Computed values

FrAgPaS3 (space group Cmcm) | r2SCAN+rVV10 | S 3p-band center vs. VBM (occupied states): -3.62 eV
LaMg3Co (space group P2_1/m) | r2SCAN | shear modulus: 18.6 GPa | elastic modulus: 48.6 GPa | Poisson ratio (ν): 0.30 | D_calc: 4.01 g/cm³ | bulk modulus −V(∂P/∂V): 40.3 GPa | universal elastic anisotropy index: 1.7